## MnSrNaF₆ in #15
PBE+U results
average volume per atom: 15.6 A^3/atom

## Ag9InSnBi in P3m1, +2% biaxial strain in the (0001) plane, other dimensions held
PBE results
mean nearest-neighbour (NN) spacing: 3.015 Å
shortest Sn–X distance (X in the first shell): 3.015 Å
longest center-to-vertex distance in the Sn coordination polyhedron: 3.102 Å